initially adsorbate-free TiN(100) slab with Cl added at an areal density of 5.6 nm⁻², recoil ejection of TiCl from the surface, T = 0 K, supercell area 0.71 nm², one trajectory following a 8.294 eV outward normal recoil of the whole TiCl species, with its Ti atom 2.25 Å deeper than the topmost atom and 5 Ti–N bonds to the surface by r2SCAN molecular dynamics -> rise of the TiCl (at 13.46 fs) 0.580 Å, rise of the TiCl (at 24.62 fs) 1.01 Å, rise of the TiCl (at 39.5 fs) 1.50 Å, rise of the TiCl (at 59.07 fs) 2.00 Å, rise of the TiCl (at 87.14 fs) 2.55 Å, rise of the TiCl (at 118.01 fs) 3.02 Å